DFT results

Q: What does DFT-r2SCAN give for neutral N_{i} in tetragonal Mg14InSn (space group No. 123) (32-atom host supercell)?
A: The density of states within about 0.4 eV of the Fermi level is 0.373 states/eV per atom.

Q: What does r2SCAN+rVV10 give for monoclinic Ti5Nb3C4 (space group No. 8)?
A: The density of states within about 0.4 eV of the Fermi level is 0.596 states/eV per atom.

Q: What does DFT-PBEsol give for a (010)-oriented orthorhombic Hg2SeTe surface (space group No. 31) (9.0 Å thick layer)?
A: The electron affinity is 4.50 eV.

Task: estimate the DFT-r2SCAN result for In3AlSb3As (space group Amm2).
Answer: lattice constant a 4.488 Å, lattice constant b 8.982 Å, lattice constant c 12.71 Å, density 5.263 g/cm³, mean distance to the nearest neighbour 2.668 Å and mean distance from Sb to its 4 nearest neighbours 2.776 Å

Task: estimate the DFT-r2SCAN result for trigonal Ta4IrRuAl6 (space group No. 164).
Answer: volume 15.3 Å³/atom

Q: What does optPBE-vdW give for neutral Ca_{La} (site 1 of 2) in tetragonal CaLa5S8 (space group No. 82) (28-atom supercell, referenced to the pure elements) (remark: doubtful: it includes the strain energy of another functional's geometry)?
A: The formation energy is -0.16 eV.

Q: What does DFT-r2SCAN give for a (110)-oriented cubic CoNiZn2 surface (space group No. 225) (4.0 Å thick layer)?
A: The density of states within about 0.2 eV of the Fermi level is 0.621 states/eV per atom, the spin polarisation near the Fermi level is -14.68 % and the largest spin moment on one atom is 1.682 μB.

Q: What does DFT-HSE06 give for P_{S} in orthorhombic Cu3NbS2Te2 (space group No. 35) (substituted fraction x = 1/8)?
A: The calculated widest gap near the Fermi level is 1.594 eV and the calculated gap between filled and empty levels is 0.000 eV.

Task: estimate the DFT-r2SCAN result for monoclinic KCaBrI2 (space group No. 11).
Answer: lattice constant a 8.970 Å, lattice constant b 4.640 Å, lattice constant c 10.26 Å, density 3.275 g/cm³, mean distance to the nearest neighbour 3.026 Å and β of the conventional cell 101.2 °

Q: What does DFT-HSE06 give for orthorhombic Cs2CdPb (space group No. 63)?
A: The formation energy is -0.21 eV/atom.

Q: What does DFT-HSE06 give for a (001)-oriented orthorhombic Ti2VSi6 surface (space group No. 21) (19.4 Å thick layer)?
A: The density of states within about 0.2 eV of the Fermi level is 0.338 states/eV per atom.

Task: estimate the optPBE-vdW result for neutral v_{La} (site 2 of 2) in monoclinic La3Ag3Zn8 (space group No. 12) (28-atom supercell, referenced to the pure elements) (remark: doubtful: it includes the strain energy of another functional's geometry).
Answer: formation energy 2.69 eV

Task: estimate the N12 result for tetragonal Ti2Nb2CN3 (space group No. 99) (remark: doubtful: it includes the strain energy of another functional's geometry).
Answer: formation energy -1.19 eV/atom

Task: estimate the DFT-HSE06 result for neutral Ni_{i} in tetragonal Pd4NiAlP (space group No. 123) (28-atom host supercell).
Answer: density of states within about 0.4 eV of the Fermi level 0.213 states/eV per atom

Task: estimate the DFT-PBEsol result for a (001)-oriented tetragonal Rb2CdF4 surface (space group No. 139) (6.9 Å thick layer).
Answer: surface energy 0.20 J/m2

Task: estimate the r2SCAN+D3(BJ) result for Hg3Zn2Te5 (space group C2).
Answer: hole mass (harmonic mean over directions) 0.091 m_e

Q: What does DFT-HSE06 give for the (100) surface of D022 MoNi3 (space group I4/mmm) (3.5 Å film)?
A: The calculated band gap is 0.00 eV.

Task: estimate the DFT-r2SCAN result for a neutral F vacancy (site 2 of 2) in AgVF6 (space group P42/mcm) (32-atom cell, from the pure elements).
Answer: formation energy 2.73 eV

Q: What does DFT (LDA) give for Mn substituting for In (next to 1 In and 3 S) in In2Ga2SSe3 (space group P3m1) (1 in 8) (remark: doubtful: it includes the strain energy of another functional's geometry)?
A: The substitution energy is 1.52 eV.

Q: What does DFT-HSE06 give for orthorhombic ScTiNi4Ga2 (space group No. 38)?
A: The density of states within about 0.4 eV of the Fermi level is 0.510 states/eV per atom.

Q: What does DFT-PBEsol give for Rb substituting for K (site 1 of 2) in rhombohedral TlK₂AsCl₆ (space group R3, #146) (1 of 6 replaced)?
A: The substitution energy is -0.05 eV.

Task: estimate the DFT-r2SCAN result for In_{Ge} in tetragonal MnGaGe (space group No. 129) (substituted fraction x = 1/8).
Answer: substitution energy 0.36 eV

Task: estimate the mBJ result for Mo substituting for Pb in rock-salt PbTe (space group Fm-3m) (1 in 16).
Answer: net spin moment of the cell 4 μB and largest spin moment on one atom 3.043 μB

Task: estimate the PET-OMat-S+D3(BJ) (machine-learned potential) result for a neutral Mg vacancy in Mg2GeSi2O8 (space group C2/m) (26-atom cell, from the pure elements).
Answer: formation energy 8.78 eV

Task: estimate the DFT-PBEsol result for neutral Ga_{i} in rhombohedral BaGa (space group No. 166) (28-atom simulation cell, Ba-rich chemical potentials) (remark: doubtful).
Answer: formation energy 1.10 eV

Q: What does DFT-r2SCAN give for neutral v_{Nb} in monoclinic Nb2WS5Se (space group No. 8) (36-atom supercell, referenced to the pure elements) (remark: doubtful: it includes the strain energy of another functional's geometry)?
A: The formation energy is 6.47 eV.

Q: What does r2SCAN+D4 give for a (110)-oriented tetragonal Sr5MgIn4 surface (space group No. 123) (11.4 Å thick layer)?
A: The work function is 2.87 eV.

Task: estimate the DFT-PBEsol result for As_{N} (site 3 of 7) in rhombohedral Y2Sc3In2N7 (space group No. 160) (substituted fraction x = 1/21) (remark: doubtful: it relaxed to a cell whose proportions differ from the given one's by over 8%).
Answer: substitution energy 3.48 eV

Task: estimate the optB86b-vdW result for a neutral N vacancy (site 4 of 6) in GaAl5N6 (space group P3m1) (48-atom cell) (remark: doubtful).
Answer: net spin moment of the cell 0.188 μB and largest spin moment on one atom 0.012 μB

Q: What does GW (G0W0@HSE06) give for trigonal Sc2GaF9 (space group No. 164)?
A: The calculated band gap is 11.71 eV.

Task: estimate the PET-OMAD-S (machine-learned potential) result for monoclinic La2Ir2Al3 (space group No. 12).
Answer: formation energy -0.80 eV/atom

Task: estimate the r2SCAN-L result for monoclinic TiAl5 (space group No. 12).
Answer: density of states within about 0.2 eV of the Fermi level 0.676 states/eV per atom